Simulation summary

With harmonic transition-state theory on optB88-vdW//rev-vdW-DF2, we obtain for NHNH* → NHN* + H* on the N-terminated ε-TaN(10-11) surface (remark: the same calculation in rev-vdW-DF2 missed its lab check on barriers) a lg(k_fwd/s⁻¹) at 200 °C of 0.5, a lg(k_fwd/s⁻¹) at 300 °C of 2.7, a lg(k_fwd/s⁻¹) at 400 °C of 4.3, a log10 of the reverse reaction rate per site in s⁻¹ at unit coverages and 300 °C of -1.7 and a log10 of the reactive sticking coefficient at 300 °C of 0.0. Calculations on the reaction O-H* + Hf(MeCp)2Me(OMe) → O-Hf(MeCp)2(OMe)* + CH4 (Hf(MeCp)2Me(OMe) = methoxo(methyl)bis(methylcyclopentadienyl)hafnium) at a full inhibitor layer of bis(dimethylamino)dimethylsilane (bound by SiMe2(NMe2)2 + H* → SiC4H12N* + C2H7N; 2.1 per nm²), less one molecule per cell, on amorphous SiO2 with 4.1 OH/nm² (1.45 nm² slab cell, gas phase at 10 Pa) with transition-state theory on ωB97M-V//r²SCAN+rVV10 (remark: not checked against measurements; one patch of a glass that a learned potential made; the reference layer relaxed to a lower form; the slab has a lower form; with estimated vibrations) yield a decadic logarithm of the rate coefficient in s⁻¹ for reaction out of the adsorbed state at 250 °C of 1.4. Calculations on Fe_i in 4H-silicon carbide (4H polytype, charge -1, spin 1/2, about C1 symmetry, nucleus: Si with 4 C at 1.87 to 1.95 Å and 1 Fe at 2.25 Å, 2.25 Å from the atom with the most spin) with PBEsol on HSE06 geometries (remark: the isotropic part lacks core polarization) yield an isotropic hyperfine constant a(²⁹Si) of 7.37 MHz and an anisotropic HF interaction constant b for ²⁹Si (defined by A∥ = a + 2b) of -0.78 MHz. Calculations on the aqueous-phase reaction of H3PO4 with the cyclic silicon nitride cluster Si(OH)2NH(SiH2NH) that breaks the Si–N bond of Si(OH)2-NH (3 additional explicit H₂O, etchant at 1 mol L⁻¹, associative reaction path) with LC-ωPBE-D3(BJ)/SMD//B3LYP-D4 (remark: this method missed its lab check) yield a Gibbs free energy of the reactant complex relative to the separated reactants at 25 °C of 1.9 kJ mol⁻¹, a free energy ΔG of the reaction intermediate referenced to infinitely separated reactants (adduct, 25 °C) of -53.9 kJ mol⁻¹, a Gibbs energy at 25 °C of the second transition state, where the silicon–nitrogen bond breaks, referenced to infinitely separated reactants of -49.1 kJ mol⁻¹ and a G(product complex) − G(separated reactants) at 25 °C of -119.8 kJ mol⁻¹.